Crystal  Space group  Functional  Result
ordered Mg0.4Zn0.6Pt  Pmmm  r2SCAN  phonon-limited electrical resistivity at 300 K in the lowest-resistivity direction 2.80 micro-ohm cm; ratio of the resistivity along the least conductive direction to that along the most conductive 1.88; phonon-limited resistivity at 77 K from the Ziman formula (r2SCAN) 0.70 micro-ohm cm; phonon-limited temperature coefficient of resistivity α (r2SCAN, 300 K) 0.352 % per K; Drude momentum relaxation time at T = 300 K calculated with r²SCAN 28.1 fs; plasma energy ħω_p (r2SCAN) 6.90 eV
NaPd3H2  P4/mmm  r2SCAN  phonon-limited electrical resistivity at 300 K in the lowest-resistivity direction 14.27 micro-ohm cm; ratio of the resistivity along the least conductive direction to that along the most conductive 2.74; phonon-limited resistivity at 77 K from the Ziman formula (r2SCAN) 1.41 micro-ohm cm; phonon-limited temperature coefficient of resistivity α (r2SCAN, 300 K) 0.47 % per K; Drude momentum relaxation time at T = 300 K calculated with r²SCAN 10.0 fs; plasma energy ħω_p (r2SCAN) 5.20 eV
Fe2CoAl  F-43m  PBEsol  phonon-limited electrical resistivity at 300 K in the lowest-resistivity direction 12.35 micro-ohm cm; average phonon-limited current spin polarization 64 %; magnitude of the average transport spin polarization (electron–phonon scattering only) 64 %; max. current spin polarization P_max over all directions (e–ph scattering only) 64 %
Fe2RuSi  F-43m  PBEsol  phonon-limited electrical resistivity at 300 K in the lowest-resistivity direction 34.43 micro-ohm cm; average phonon-limited current spin polarization 18 %; magnitude of the average transport spin polarization (electron–phonon scattering only) 18 %; max. current spin polarization P_max over all directions (e–ph scattering only) 18 %